r²SCAN predicts that fluorite-type thulium dihydride has an electron–phonon mass-enhancement parameter λ of 0.32, a relative contribution of the three lowest phonon branches to λ of 76 %, a Tc (superconducting, no 4f moments) of 0.00 K, a superconducting critical temperature Tc in anisotropic theory with 4f magnetism ignored of 0.00 K, a γ (with electron-phonon mass enhancement) of 1.8 mJ/(K² mol of formula units) and a spin-summed density of states at the Fermi energy of 0.19 per eV per atom. r²SCAN gives α-SV3 an electron–phonon mass-enhancement parameter λ of 0.62, a relative contribution of the three lowest phonon branches to λ of 15 %, a superconducting Tc of 4.6 K, an anisotropic superconducting transition temperature of 4.8 K, a critical temperature Tc estimated with McMillan's equation of 5.0 K and an Allen–Dynes Tc of 5.2 K.